HSE06 + transition-state theory with a kT/h prefactor predicts that a Si DB backed by three Si atoms near the Si(001)/HfO2 interface (0.7 Å into the Si from interface 2, the lower (001) face of Si against HfO2, total charge -1, reaction: Si-H + H in a bond of the channel → bare Si + H2) (remark: one path at one site in one model; only one step of a longer route, starting from an intermediate; this method missed its lab check) has a log10(k_f/s⁻¹) with zero-point energy correction at 125 °C of 1.3 and a log10(k_f/s⁻¹) with zero-point energy correction at 400 °C of 6.3.
HISS + transition-state theory with a kT/h prefactor predicts that an O vacancy near the interface of amorphous HfO2 on monolayer MoS2 (2.1 Å into the amorphous HfO2 from interface 1, total charge +1, reaction: H in the O vacancy → the vacancy + H on a nearby anion) (remark: one path at one site in one model; the path may cross electronic states; may include a change elsewhere in the stack; not checked against measurements) has a log10(k_f/s⁻¹) with zero-point energy correction at 125 °C of -21.0 and a log10(k_f/s⁻¹) with zero-point energy correction at 400 °C of -6.9.
r2SCAN+rVV10 + transition-state theory with a kT/h prefactor gives a C dangling bond (backed by three Si, a C adatom over a second-layer C) near the interface of SiO2 on the polar faces of 4H-SiC (model 2) (0.5 Å into the amorphous SiO2 from interface 1, the Si face, (0001), of 4H-SiC against SiO2, total charge 0, reaction: C• + H2 → C-H + H) (remark: one path at one site in one model; the released atom ends up bonded, not free; the same calculation in HSE06 missed its lab check) a log10(k_f/s⁻¹) with zero-point energy correction at 125 °C of 11.0, a log10(k_f/s⁻¹) with zero-point energy correction at 400 °C of 12.0, a log10(k_reverse [s⁻¹]) at 125 °C, incl. ZPE of -21.2 and a log10(k_reverse [s⁻¹]) at 400 °C, incl. ZPE of -7.0.
r2SCAN+rVV10 + transition-state theory with a kT/h prefactor gives a regular Al-O bond near the interface of Al2O3 on As-terminated GaAs(001) (2.7 Å into the amorphous Al2O3 from interface 1, the upper As-terminated (001) face of GaAs against Al2O3, total charge 0, reaction: Al-O + H2 → Al-H + H-O) (remark: one path at one site in one model; the bonds that change differ from those named; not checked against measurements) a log10(k_f/s⁻¹) with zero-point energy correction at 125 °C of -0.6, a log10(k_f/s⁻¹) with zero-point energy correction at 400 °C of 5.2, a log10(k_reverse [s⁻¹]) at 125 °C, incl. ZPE of 5.0 and a log10(k_reverse [s⁻¹]) at 400 °C, incl. ZPE of 8.5.
HSE06 + transition-state theory with a kT/h prefactor gives O vacancy near the amorphous Al2O3/amorphous SiO2 interface (0.9 Å into the amorphous SiO2 from interface 1, total charge +1, reaction: Si-H-Si → Si-Si + H on a nearby anion) (remark: one path at one site in one model; not checked against measurements) a log10(k_f/s⁻¹) with zero-point energy correction at 125 °C of -1.5, a log10(k_f/s⁻¹) with zero-point energy correction at 400 °C of 4.6, a log10(k_reverse [s⁻¹]) at 125 °C, incl. ZPE of -0.3 and a log10(k_reverse [s⁻¹]) at 400 °C, incl. ZPE of 5.3.
r2SCAN+rVV10 + transition-state theory with a kT/h prefactor predicts that a Ga dangling bond (backed by three As) near the interface of Al2O3 on In0.5Ga0.5As(110) (1.2 Å into the In0.5Ga0.5As from interface 1, the upper (110) face of In0.5Ga0.5As against Al2O3, total charge 0, reaction: Ga-H + H′2 → Ga-H′ + HH′) (remark: one path at one site in one model; not checked against measurements) has a log10(k_f/s⁻¹) with zero-point energy correction at 125 °C of 3.4, a log10(k_f/s⁻¹) with zero-point energy correction at 400 °C of 7.5, a log10(k_reverse [s⁻¹]) at 125 °C, incl. ZPE of -3.0 and a log10(k_reverse [s⁻¹]) at 400 °C, incl. ZPE of 3.8.
HSE06 + transition-state theory with a kT/h prefactor gives oxygen vacancy (V_O) in the vicinity of the GeO2/Ge(001) interface (2.1 Å into the amorphous GeO2 from interface 1, total charge 0, reaction: Ge-Ge + H2O → Ge-OH + H-Ge) (remark: one path at one site in one model; r2SCAN's zero-point terms may not suit the hybrids; not checked against measurements) a log10(k_f/s⁻¹) with zero-point energy correction at 125 °C of -8.1, a log10(k_f/s⁻¹) with zero-point energy correction at 400 °C of 0.7, a log10(k_reverse [s⁻¹]) at 125 °C, incl. ZPE of 1.4 and a log10(k_reverse [s⁻¹]) at 400 °C, incl. ZPE of 6.3.
HSE06 + transition-state theory with a kT/h prefactor gives an O vacancy near the interface of HfO2/SiO2 on Si0.75Ge0.25(001) strained to Si (2.6 Å into the amorphous SiO2 from interface 1, the upper (001) face of Si0.75Ge0.25 against SiO2, total charge 0, reaction: among the atoms of Si-Si + H2O, a step that breaks Si-H and O-H and forms Si-H and O-H) (remark: one path at one site in one model; a more direct path may be much lower; not checked against measurements) a log10(k_f/s⁻¹) with zero-point energy correction at 125 °C of -25.0, a log10(k_f/s⁻¹) with zero-point energy correction at 400 °C of -9.3, a log10(k_reverse [s⁻¹]) at 125 °C, incl. ZPE of -25.1 and a log10(k_reverse [s⁻¹]) at 400 °C, incl. ZPE of -9.4.
r2SCAN+rVV10 + transition-state theory with a kT/h prefactor predicts that a non-defective Si-O bond near the SiO2-on-Si0.75Ge0.25(001) interface (Si0.75Ge0.25 strained to Si) (0.6 Å into the Si0.75Ge0.25 from interface 1, total charge 0, reaction: Si-O + NH3 → Si-NH2 + H-O) (remark: one path at one site in one model; the bonds that change differ from those named; not checked against measurements) has a log10(k_f/s⁻¹) with zero-point energy correction at 125 °C of -8.5 and a log10(k_f/s⁻¹) with zero-point energy correction at 400 °C of 0.5.
r2SCAN + transition-state theory with a kT/h prefactor predicts that a regular Si–Si bond near the relaxed Si0.5Ge0.5(001)/SiO2 interface (0.7 Å into the Si0.5Ge0.5 from interface 2, total charge 0, reaction: Si-Si + H2 → Si-H + H-Si) (remark: one path at one site in one model; not checked against measurements) has a log10(k_f/s⁻¹) with zero-point energy correction at 125 °C of -12.1, a log10(k_f/s⁻¹) with zero-point energy correction at 400 °C of -1.6, a log10(k_reverse [s⁻¹]) at 125 °C, incl. ZPE of 0.0 and a log10(k_reverse [s⁻¹]) at 400 °C, incl. ZPE of 5.5.
HISS + transition-state theory with a kT/h prefactor predicts that V_O near the Al2O3/GaN(0001) interface (1.1 Å into the amorphous Al2O3 from interface 1, the Ga face, (0001), of GaN against Al2O3, total charge +2, reaction: H in the O vacancy + H on a nearby anion → the vacancy + H2) (remark: one path at one site in one model; not checked against measurements) has a log10(k_f/s⁻¹) with zero-point energy correction at 125 °C of 5.1, a log10(k_f/s⁻¹) with zero-point energy correction at 400 °C of 8.5, a log10(k_reverse [s⁻¹]) at 125 °C, incl. ZPE of 7.4 and a log10(k_reverse [s⁻¹]) at 400 °C, incl. ZPE of 9.9.
HSE06+D3(BJ) + transition-state theory with a kT/h prefactor gives an unbroken Al-Sn bond near the interface between amorphous Al2O3 and SnO(001) (0.7 Å into the SnO from interface 1, total charge 0, reaction: Al-Sn + HF → Al-F + H-Sn) (remark: one path at one site in one model; may include a change elsewhere in the stack; more than one step, with one saddle converged; not checked against measurements) a log10(k_f/s⁻¹) with zero-point energy correction at 125 °C of -5.7 and a log10(k_f/s⁻¹) with zero-point energy correction at 400 °C of 2.1.
r2SCAN + transition-state theory with a kT/h prefactor predicts that V_O near the SiO2/relaxed Si0.25Ge0.75(001) interface (1.4 Å into the amorphous SiO2 from interface 1, total charge 0, reaction: Si-Si + H2 → Si-H + H-Si) (remark: one path at one site in one model; the reactants have a lower arrangement; not checked against measurements) has a log10(k_f/s⁻¹) with zero-point energy correction at 125 °C of -19.6 and a log10(k_f/s⁻¹) with zero-point energy correction at 400 °C of -6.1.
HISS + transition-state theory with a kT/h prefactor gives an O vacancy near the interface of SiO2 on the polar faces of GaN (1.1 Å into the amorphous SiO2 from interface 2, the N face, (000-1), of GaN against SiO2, total charge +1, reaction: Si-H-Si → Si-Si + H on a nearby anion) (remark: one path at one site in one model; not checked against measurements) a log10(k_f/s⁻¹) with zero-point energy correction at 125 °C of -12.8, a log10(k_f/s⁻¹) with zero-point energy correction at 400 °C of -2.0, a log10(k_reverse [s⁻¹]) at 125 °C, incl. ZPE of -14.8 and a log10(k_reverse [s⁻¹]) at 400 °C, incl. ZPE of -3.3.
r2SCAN+rVV10 + transition-state theory with a kT/h prefactor predicts that a regular Al-O bond near the interface of amorphous Al2O3 on monolayer MoS2 (2.1 Å into the amorphous Al2O3 from interface 1, total charge 0, reaction: Al-O + H2 → Al-H + H-O) (remark: one path at one site in one model; may include a change elsewhere in the stack; not checked against measurements) has a log10(k_f/s⁻¹) with zero-point energy correction at 125 °C of -9.9 and a log10(k_f/s⁻¹) with zero-point energy correction at 400 °C of -0.3.
HISS + transition-state theory with a kT/h prefactor gives OSi2≡Si• centre near the SiO2 interface on Si(001) (model 3) (0.7 Å into the Si from interface 2, total charge 0, reaction: Si-H + HF → Si-F + H2) (remark: one path at one site in one model; an end point may not be fully relaxed; not checked against measurements) a log10(k_f/s⁻¹) with zero-point energy correction at 125 °C of -3.8 and a log10(k_f/s⁻¹) with zero-point energy correction at 400 °C of 3.2.